{"compound": "corundum (Al2O3)", "system": "tantalum at an interstitial site, minimum-energy configuration at every charge state", "method": "DD-r²SCAN", "remark": "the supercell may bias an open shell's anisotropy; not checked against measurements", "gradient of formation energy against tensile biaxial strain, (001) plane, charge +1, p-type limit (EF at VBM) [meV/%]": -499, "strain derivative of the defect formation energy under uniaxial tension along [100], charge state +1, Fermi level at the VBM [meV/%]": -176}
{"compound": "rutile O2Sn", "system": "niobium atom occupying a tin lattice site paired with a zinc atom occupying a tin lattice site, minimum-energy configuration at every charge state", "method": "DD-r²SCAN", "remark": "the supercell may bias an open shell's anisotropy; not checked against measurements", "biaxial strain coefficient of the formation energy, (001) plane, tensile strain positive, charge state q = 0 [meV/%]": -45, "dE_f/dε (uniaxial stress ∥ [100], tensile ε > 0, q = 0) [meV/%]": -9}
{"compound": "β-Ga2O3", "system": "iron atom occupying a gallium lattice site paired with lithium at an interstitial site, minimum-energy configuration at every charge state", "method": "DD-r²SCAN", "remark": "the supercell may bias an open shell's anisotropy; not checked against measurements", "gradient of formation energy against tensile biaxial strain, (001) plane, charge +1, p-type limit (EF at VBM) [meV/%]": -186, "strain derivative of the defect formation energy under uniaxial tension along [100], charge state +1, Fermi level at the VBM [meV/%]": -109}